Mo4V2C3 (space group P31m) was studied in hybrid DFT (HSE06), where its lowest zone-center optical phonon frequency (negative if imaginary) equals 188.8 1/cm. Within DFT (r2SCAN), Al2GeTe (space group I-42d) is found to have a lowest zone-center optical phonon frequency (negative if imaginary) of 77.85 1/cm, a mean high-frequency relative permittivity of 10.07 and a zero-frequency electronic refractive index (directional average) of 3.174. α-AuO2F6 (at 4 GPa) was studied in rVV10, where its lowest zone-center optical phonon frequency (negative if imaginary) equals 126.1 1/cm. ZnAs2 (space group Pna21) was studied in DFT (r2SCAN), where its lowest zone-center optical phonon frequency (negative if imaginary) equals 57.61 1/cm. Within DFT (PBEsol), MgLaAg2Hg2 (space group P-3m1) is found to have a lowest zone-center optical phonon frequency (negative if imaginary) of 33.24 1/cm. MgCd3S4 (space group P3m1) was studied in DFT (r2SCAN), where its lowest zone-center optical phonon frequency (negative if imaginary) equals 35.75 1/cm, its mean high-frequency relative permittivity equals 4.931 and its zero-frequency electronic refractive index (directional average) equals 2.220. Within DFT (r2SCAN), Mg2Zn2TeS3 (space group Cm) is found to have a lowest zone-center optical phonon frequency (negative if imaginary) of 54.76 1/cm. Within DFT (PBEsol), MoTa2VC3 (space group R3m) is found to have a lowest zone-center optical phonon frequency (negative if imaginary) of 68.85 1/cm, an e-ph resistivity at room temperature (I ∥ ab) of 47.91 micro-ohm cm, a phonon contribution to the c-axis resistivity at room temperature of 77.43 micro-ohm cm, a total EPC strength λ of 0.628 and a mean free path le of conduction electrons at room temperature of 3.005 nm. Au2CdSnS3Se (space group Cm) (on the lattice of Ag2CdSnS3Se) was studied in PET-MAD-S 1.6 (machine-learned potential), where its lowest zone-center optical phonon frequency (negative if imaginary) equals 32.60 1/cm. Zr2Ta2Au (space group I4/mmm) was studied in PET-OMAD-S (machine-learned potential), where its lowest zone-center optical phonon frequency (negative if imaginary) equals 76.14 1/cm. Within PET-MAD-S 1.6 (machine-learned potential), Ti3Mo3Ge2Si (space group P-62m) (+2% uniaxial strain along [0001]) is found to have a lowest zone-center optical phonon frequency (negative if imaginary) of 111.2 1/cm. ZrTi2Te6 (space group P-31m) was studied in rVV10, where its lowest zone-center optical phonon frequency (negative if imaginary) equals 70.71 1/cm. Within PET-OMat-S (machine-learned potential), Pd2B (space group Pnnm) (+2% uniaxial strain along [001]) is found to have a lowest zone-center optical phonon frequency (negative if imaginary) of 72.67 1/cm. Within PET-OMAD-S (machine-learned potential), K2MgGeTe4 (space group I-42m) is found to have a lowest zone-center optical phonon frequency (negative if imaginary) of 47.53 1/cm. chalcopyrite ZnSnN2 (space group I-42d) (+1% biaxial strain in the (001) plane) was studied in DFT (r2SCAN), where its lowest zone-center optical phonon frequency (negative if imaginary) equals 143.4 1/cm. Hf2GaN (space group P63/mmc) was studied in DFT (r2SCAN), where its lowest zone-center optical phonon frequency (negative if imaginary) equals 58.56 1/cm. Within DFT (r2SCAN), Cd2Hg2Se3Te (space group P3m1) is found to have a lowest zone-center optical phonon frequency (negative if imaginary) of 18.28 1/cm. YPtGe (space group P63mc) was studied in MACE-MPA-0 (machine-learned potential), where its lowest zone-center optical phonon frequency (negative if imaginary) equals 66.53 1/cm. Within DFT (PBEsol), Cu2GaAlTe4 (space group I-4) is found to have a lowest zone-center optical phonon frequency (negative if imaginary) of 56.62 1/cm. Ca3Sn2PbTe6 (space group C2/m) (+1% biaxial strain in the (001) plane) was studied in hybrid DFT (HSE06), where its lowest zone-center optical phonon frequency (negative if imaginary) equals -46.12 1/cm. Within r2SCAN+rVV10, YAlI4 (space group C2/m) (on the lattice of YGaI4) is found to have a lowest zone-center optical phonon frequency (negative if imaginary) of 36.62 1/cm. Within rVV10, W3Te5Se (space group Cm) (on the lattice of W3Te5S) is found to have a lowest zone-center optical phonon frequency (negative if imaginary) of 27.68 1/cm. Within DFT (PBEsol), SrCdZn2Sn (space group Imm2) is found to have a lowest zone-center optical phonon frequency (negative if imaginary) of 54.34 1/cm, a total EPC strength λ of 0.528 and a mean free path le of conduction electrons at room temperature of 6.979 nm. Within DFT (PBEsol), In2Al2SbAs3 (space group P-4m2) (+1.5% uniaxial strain along [001]) is found to have a lowest zone-center optical phonon frequency (negative if imaginary) of 34.52 1/cm.